Formula  System  Functional  Remark  Absolute IR intensity A per cell (E-field perpendicular to the surface) [km/mol]
Si(111) with each topmost Si atom capped by a single H  band of the antisymmetric C-H stretch of CH3 bonded to N (6 modes per cell) at the reacting site after the step Si-H* + Hf(NEtMe)4 → Si-Hf(NEtMe)3* + HNEtMe, 1.2 nm² cell  PBEsol  not checked against measurements; the product may have lower forms  32
α-cristobalite SiO2(101) slab bearing 4.9 single silanols (≡Si-OH) per square nanometer of surface  band of the bend of OH bonded to Hf (2 modes per cell) at the reacting site after the step Hf-O-H* + SiH3(NiPr2) → Hf-O-SiH3* + HNiPr2 (earlier: HfCl4 binds at O-H and loses Cl as HCl, then H2O replaces the grafted group's Cl with OH, releasing HCl (three times)), 1.6 nm² cell  r2SCAN+rVV10  not checked against measurements; the product may have lower forms; less sure, as it couples to atoms that were held  32